| compound | space group | case | functional | remark | result |
|---|---|---|---|---|---|
| the reaction SiI2* → SiI* + I* on Mo/Si-terminated tetragonal MoSi2(110) | - | - | harmonic transition-state theory on r2SCAN+rVV10//rev-vdW-DF2 | the same calculation in rev-vdW-DF2 missed its lab check on barriers; the saddle has no imaginary mode on a rigid slab | log10 of the forward rate constant in s⁻¹ (200 °C) 12.4; log10 of the forward rate constant in s⁻¹ (300 °C) 12.3; log10 of the forward rate constant in s⁻¹ (400 °C) 12.3; log10 of the backward rate constant in s⁻¹ (300 °C, per site at unit coverages) 9.0; log10 of the reaction probability per collision from the gas (300 °C) 0.0 |
| aqueous cleavage of the Si-O bond of Si(OH)-O at a corner of the cage Si4O6, whose other corners bear H (a cluster model of SiO2) by water (helped by H3PO4) | - | 3 additional explicit water molecules, 1 M etchant, associative mechanism | ωB97M-V/SMD//B3LYP-D4 | this method missed its lab check | gas-phase electronic part of the Gibbs energy barrier at 25 °C 23.8 kJ/mol; continuum solvation part of the Gibbs energy barrier at 25 °C -19.3 kJ/mol; zero-point part of the Gibbs energy barrier at 25 °C 1.1 kJ/mol; thermal enthalpy part of the Gibbs energy barrier at 25 °C -0.2 kJ/mol; entropic (-TΔS) part of the Gibbs energy barrier at 25 °C 57.7 kJ/mol |
| the reaction HI* → H* + I* on Si-terminated tetragonal WSi2(112) precovered with 6.4 I per nm² | - | 1.24 nm² cell | r2SCAN+rVV10//rev-vdW-DF2 | not checked against measurements; the surface itself rearranges | reaction energy (each species adsorbed separately) -1.03 eV |
| monoclinic zirconium(IV) oxide | - | F_O-Y_Zr associate, charge -1, spin 1/2, on the O site with 3 Zr at a mean 2.09 Å, about C1 symmetry, nucleus: Zr with 7 O at 2.06 to 2.25 Å, 3.4 Å from the atom with the most spin | DD-PBE0 on HSE06 geometries | - | net spin on the atom (in its Voronoi cell) 0.035 electrons |
| reaction Rh(MeCp)(chd)* → Rh(cyclo[CH2CHCHCHCHCH])(MeCp)* + H* on Rh(211) precovered with 1.7 (MeCp) per nm² | - | 1.78 nm² cell, chd: 1,3-cyclohexadiene | rev-vdW-DF2 | the layer has a lower arrangement that the search missed; the barrier may be too high, as the path starts above the reactants' lowest state; the saddle has no imaginary mode on a rigid slab; DFT didn't follow the whole path | C-H distance in the transition state (breaking bond) 1.11 Å; net Bader charge on the adsorbate in the transition state -0.26 e; zero-point correction to the forward barrier -0.07 eV |
| A-lanthanum sesquioxide | - | Si_La-O_i associate, charge 0, spin 1/2, about C1 symmetry, nucleus: La with 7 O at 2.37 to 2.72 Å, 2.49 Å from the atom with the most spin | r2SCAN on HSE06 geometries | this charge is never the stable one; the isotropic part lacks core polarization | isotropic ¹³⁹La hyperfine coupling a 87.9 MHz; axial ¹³⁹La hyperfine coupling b (A∥ = a + 2b) 30.3 MHz |
| SiO2 (amorphous, 1.4 free OH/nm²) | - | recoil ejection of Si from the surface, outward normal impulse on the silicon atom, bound to the surface via 4 oxygen neighbors and recessed 1.27 Å from the highest atom, recoil energy 23.43 eV, one trajectory in a 1.45 nm² cell at 0 K | r2SCAN molecular dynamics | a learned potential made the glass | kinetic energy of the Si along the normal (at 4.35 fs) 20.35 eV; kinetic energy of the Si along the normal (at 9.1 fs) 17.24 eV; kinetic energy of the Si along the normal (at 13.36 fs) 14.35 eV; kinetic energy of the Si along the normal (at 19.13 fs) 10.66 eV; kinetic energy of the Si along the normal (at 25.94 fs) 7.09 eV; kinetic energy of the Si along the normal (at 32.88 fs) 4.60 eV |
| Mo3Al | Pm-3n, No. 223 | Sn_Mo defect | r2SCAN | - | Bader charge of Sn -0.49 e; magnetic moment of Sn 0 μB; relaxation volume 6.9 Å³; shortest Sn-Mo distance 2.60 Å; shortest Sn-Al distance 2.81 Å |
| zircon-type hafnium(IV) silicate | - | W_Si defect | HSE06 | spin-orbit coupling matters here, and is left out; less sure for a partly filled d or f shell; the host's gap may be too narrow | transition level above valence band (+2/+1) 3.42 eV; transition level below conduction band (+2/+1) 3.82 eV; transition level above valence band (+1/0) 4.41 eV; transition level below conduction band (+1/0) 2.83 eV; transition level above valence band (0/-1) 5.55 eV; transition level below conduction band (0/-1) 1.69 eV |
| solid Fe(C17H23)2 (C17H23 has SMILES Cc1ccc(C)[c-]2c(C(C)C)cc(C(C)C)c12) | - | molecular crystal, sp. gr. P-1, Z(primitive) = 4 | rev-vdW-DF2 | - | mean Fe-C bond length 2.075 Å; shortest intermolecular C-H contact 2.66 Å; shortest intermolecular H-H contact 2.13 Å; shortest intermolecular C-C contact 3.44 Å |
| hydroxylated rutile SnO2(110), with 4.7 terminal OH and 4.7 bridging OH per nm² | - | ordered monolayer of the aminosilane C12H29NSi (O-H* + R-SiMe2(NMe2) → O-SiMe2R* + HNMe2, R = octyl) | rev-vdW-DF2 | this kind of calculation missed its lab check; sensitive to the slab's thickness | packing density with the lowest energy per molecule (out of 2.33 and 3.11) 2.33 molecules/nm² |
| amorphous hydrogenated silicon with 10 at.% hydrogen content (simulated as H12Si108) | - | reaction Si-Si + HCl → Si-Cl + H-Si of one molecule with one Si-Si bond, at one typical 2.29 Å bond, attacked Si bonded to 1 H and 3 Si, leaving Si bonded to 4 Si at 103°, 113° and 123° to the bond | rev-vdW-DF2 on r2SCAN+rVV10 geometries | barely checked against measurements; a learned potential made the glass; some cells of the glass have a lower form; probably about 0.2 eV too low, to judge by coupled cluster on molecules; the attacked bond doesn't fully break | transition-state energy (relative to the free gas and the empty glass) 0.94 eV |
| zirconium(III) nitride (ZrN) | Fm-3m, No. 225 | Sc_Zr defect, chemical potentials bounded by the elemental phases or spontaneous vacancy formation, competing compounds not considered | PBEsol on r2SCAN geometries | not checked against measurements | solution energy (Zr-rich, Sc from bulk Sc) -0.97 eV; solution energy (N-rich, Sc from bulk Sc) -3.94 eV |
| phosphosilicate glass (PSG) with P:Si = 1:8 (Si32P4O74 model) | - | reaction P=O + HCl → P(Cl)-OH of one molecule with one P=O bond, at one 1.45 Å bond picked for a low transition state and for a low product, with the attacked P bonded to 4 O, and the double bond's O to 1 P, in the product | r2SCAN+rVV10 | the glass is a bond-switching model | distance from the attacked P to the double bond's O 1.56 Å; distance from the attacked P to the molecule's Cl 2.16 Å; distance from the molecule's Cl to the transferred H 3.56 Å; distance from the double bond's O to the transferred H 0.99 Å |
| β-Si3N4(0001) with surface group densities of 6.0 nm⁻² for NH2 and 6.0 nm⁻² for NH | - | etch step (*N)2(*NH)Si(CF3) + HF(g) → (*N)2(*NH)SiF + CHF3(g) (HF replacing CF3), simulation box with 1.50 nm² in-plane area | transition-state theory on HSE06-D3(BJ)//r2SCAN+rVV10 with a ωB97M-V cluster correction | r2SCAN+rVV10 missed its lab check on barriers; a higher saddle may lie on the way; a lower path may exist | log10 of the rate of crossing the barrier in s⁻¹ (from the gas at 1 Torr, per free site, 25 °C) -32.3; log10 of the rate of crossing the barrier in s⁻¹ (from the gas at 1 Torr, per free site, 250 °C) -16.7; log10 of the rate of crossing the barrier in s⁻¹ (from the gas at 1 Torr, per free site, 600 °C) -8.3; log10 of the rate constant of crossing the barrier in s⁻¹ (from the adsorbed state, 25 °C) -31.2; log10 of the rate constant of crossing the barrier in s⁻¹ (from the adsorbed state, 250 °C) -11.7; log10 of the rate constant of crossing the barrier in s⁻¹ (from the adsorbed state, 600 °C) -1.2 |
| amorphous In-Ga-Zn oxide (In:Ga:Zn = 2:1:2) | - | O atom (bonded to 1 In, 1 Ga and 2 Zn; 3.06 Å from the defect) at interstitial H (charge -1; as H on metal; nearest metals Zn at 1.7 Å, Ga at 2.0 Å, Zn at 2.0 Å, Ga at 3.1 Å and Zn at 3.2 Å) | LAK on r2SCAN geometries | such values missed their lab check; a learned potential made the glass; usually not the lowest form at this charge | quadrupole coupling C_Q of ¹⁷O 2.34 MHz |
| a-In-Zn-O (cation ratio In:Zn = 1:2) | - | Zn atom (bonded to 4 O; 3.68 Å from the defect) at an O vacancy holding two H (charge 0; as two H on metals; the missing O was bonded to 2 In and 1 Zn; nearest metals Zn at 1.8 Å, In at 1.9 Å, In at 2.4 Å, In at 3.1 Å and Zn at 3.6 Å) | LAK on r2SCAN geometries | such values missed their lab check; a learned potential made the glass | quadrupole coupling C_Q of ⁶⁷Zn 19.5 MHz |
| bare W(110) | - | Cl atom (bonded to 3 W of the surface) of reacted SiCl2 (split into ClSi (on W) and Cl (on W)), coverage 0.88 per nm² | r2SCAN ΔSCF on r2SCAN+rVV10 geometries | not checked against measurements; other products may be lower | core-level Cl 2p3/2 binding-energy shift (relative to Cl bonded to Si in gaseous SiCl2, after adding the adsorbate-free surface's work function) -1.65 eV; initial-state part of the Cl 2p3/2 shift (relative to Cl bonded to Si in gaseous SiCl2, after adding the adsorbate-free surface's work function) 1.47 eV; final-state (screening) part of the Cl 2p3/2 shift (relative to Cl bonded to Si in gaseous SiCl2, after adding the adsorbate-free surface's work function) -3.12 eV |
| amorphous InGaZnO4 (cooled at 3 K/ps) | - | O atom (of a hydroxyl; neighbours Ga at 2.03 Å (which has 5 O), In at 2.26 Å (6 O), Zn at 2.38 Å (5 O); H at 0.968 Å; 0.97 Å from the defect) at interstitial H (charge +1; as a hydroxyl; nearest metals Ga at 2.5 Å, Zn at 2.7 Å, Zn at 2.7 Å, In at 2.8 Å and Zn at 2.8 Å), 1 eV broadening, energy scale calibrated to ZnO's measured peak | r2SCAN with a full core hole | such values missed their lab check; a learned potential made the glass | onset of the O K-edge absorption (where the cross-section reaches 0.25 Mb) 533.11 eV; centroid of the O K-edge absorption (over 528 to 548 eV) 539.16 eV; peak energy of the O K-edge absorption (1st of 3 peaks) 535.2 eV; peak energy of the O K-edge absorption (2nd of 3 peaks) 538.1 eV; peak energy of the O K-edge absorption (3rd of 3 peaks) 543.4 eV |
| silicon carbodiimide nitride (Si2CN4) | Aea2, No. 41 | Mo_Si defect | HSE06 | - | distance from the Mo atom to its nearest neighbour, N (charge +2) 1.81 Å; displacement of the Mo atom from the lattice site (charge +2) 0.05 Å; distance from the Mo atom to its nearest neighbour, N (charge +1) 1.87 Å; displacement of the Mo atom from the lattice site (charge +1) 0.15 Å; distance from the Mo atom to its nearest neighbour, N (charge 0) 1.91 Å; displacement of the Mo atom from the lattice site (charge 0) 0.27 Å |
| 4H-SiC | P63mc | Mg on Si's site next to interstitial C, on the quasi-cubic site of Si, net spin 1 μB at charge -1 and 0 μB at charge -2 | HISS | - | mass-weighted displacement ΔQ between the charge states (-1/-2) 0.88 amu^½ Å; largest displacement of an atom between the charge states (-1/-2) 0.08 Å |
| a bilayer of PtSSe (S-Pt-Se from the bottom) on GaS in AbbA BcA stacking | - | sites lettered from the bottom, anions in capitals, strained to a common lattice | LDA | not checked against measurements | interlayer spacing between the facing atomic planes 2.763 Å; electrostatic potential step (vacuum above minus below) 369.6 mV; interlayer shear mode of rigid layers 21.4 cm-1; interlayer breathing mode of rigid layers 30.3 cm-1 |
| the reaction MoH2Cp2* + H* → MoHCp2* + H2* on Mo(110) precovered with 11.4 H per nm² | - | 1.75 nm² cell | r2SCAN+rVV10//rev-vdW-DF2 | the same calculation in rev-vdW-DF2 missed its lab check on clean surfaces' barriers; the barrier may be far too high, as the path may not begin at the reactant's lowest pose; the clean surface was searched harder than the layer; the clean surface's cell may differ in width; the clean surface's value is doubtful | energy of the transition state less that on the clean surface, both relative to the gas 1.47 eV |
| decomposition of SiH3N(CH3)2* to N(CH3)2* + SiH3* on amidinate-covered Co/Si-terminated CoSi(100) at 1.3 iPr-amd/nm² | - | 1.56 nm² cell, iPr-amd: N,N'-diisopropylacetamidinate | harmonic transition-state theory on optB88-vdW//rev-vdW-DF2 | the same calculation in rev-vdW-DF2 missed its lab check on clean surfaces' barriers; it may split as it lands; the program warned about an electronic state; only an estimate, as no saddle converged; may be too fast, as any rise to the separated fragments isn't counted | log10 of the forward rate constant in s⁻¹ (200 °C) 1.0; log10 of the forward rate constant in s⁻¹ (300 °C) 3.1; log10 of the forward rate constant in s⁻¹ (400 °C) 4.6 |
| transition state of the gas-phase protolysis PtH(MeCp)(CH3)2 + H2 → PtH2(MeCp)(CH3) + CH4 | - | S = 0 pathway | ωB97X-D3(BJ) | - | H-C distance (forming bond) 1.69 Å; H-C Mayer bond order (forming bond) 0.25 |
| monoclinic HfO2 | P21/c | Zr on Hf's site next to interstitial O, charge +1, spin 1/2, about C1 symmetry, nucleus: O with 2 Hf at 2.06 to 2.13 Å, 1 Zr at 2.10 Å and 1 O at 2.20 Å, 2.2 Å from the atom with the most spin | DD-PBE0 on HSE06 geometries | this charge is never the stable one | isotropic ¹⁷O hyperfine coupling a -31.8 MHz; axial ¹⁷O hyperfine coupling b (A∥ = a + 2b) -33.1 MHz; quadrupole coupling eQVzz/h of ¹⁷O -2.12 MHz; net spin on the atom (in its Voronoi cell) 0.195 electrons |
| a-InGaZnO (In:Ga:Zn = 2:3:1) | - | H atom (of a hydroxyl; nearest O at 0.977 and 2.03 Å; its O has In at 2.11 Å (which has 5 O), In at 2.46 Å (6 O), In at 2.51 Å (5 O)) at interstitial H (charge -1; as a hydroxyl; nearest metals In at 2.6 Å, Ga at 2.8 Å, In at 2.9 Å, Ga at 3.0 Å and In at 3.1 Å) | r2SCAN | such values missed their lab check, which had only other elements; a learned potential made the glass; metals trap two of the electrons, and in HSE06 such forms are almost never as stable as charge +1; includes a lasting rearrangement of the glass | quadrupole coupling C_Q of ²H 0.261 MHz; field-gradient asymmetry η 0.06 |
| bare Ge(100), with buckled dimers (p(2×2)) | - | reaction TiCl3* → TiCl2* + Cl* (further dissociation; following TiCl4 → TiCl3* + Cl*; the grafted Ti is bonded to two Ge of the surface), slab model with a 1.28 nm² lateral cell | r2SCAN+rVV10 | not checked against measurements; a spin crossing wasn't calculated | activation barrier 1.38 eV |
| reactant complex of the gas-phase ligand exchange MoCp2Cl2 + BH3 → MoHCp2Cl + BH2Cl | - | S = 0 | r2SCAN-D4//ωB97X-D3(BJ) | not checked against measurements | enthalpy at 298 K relative to the separated reactants -83.9 kJ/mol |
| TiSi2 | Cmcm | Nb migration by the vacancy mechanism, on Ti's site, paired with a vacancy of Ti, axes a < c < b | r2SCAN | this method missed its lab check; an upper bound | activation energy of diffusion at a fixed vacancy concentration 5.37 eV |
| individual S atom on an uncovered RuAl(110) substrate | - | - | transition-state theory on rev-vdW-DF2 | the same calculation in r2SCAN+rVV10 missed its lab check on barriers | rate per path of hopping in the easiest direction (25 °C) 5.5 s⁻¹; rate per path of hopping in the easiest direction (100 °C) 1300 s⁻¹; rate per path of hopping in the easiest direction (250 °C) 690000 s⁻¹; rate per path of hopping in the easiest direction (400 °C) 2.2e+07 s⁻¹ |
| splitting of the Si–Si bond of the SiGeSn model cluster Si(SiH3)(SnH3)(OH)-SiH3 in water with HF2⁻ as the etching species | - | 3 additional explicit water molecules, 1 M etchant, associative mechanism | ωB97M-V/C-PCM//B3LYP-D4 | this method missed its lab check | Gibbs energy barrier at 25 °C (largest rise from the reactants or any minimum reached first) 71.7 kJ/mol; log10 of the Eyring rate per bond in s⁻¹ (25 °C, 1 mol/L of etchant) 0.2 |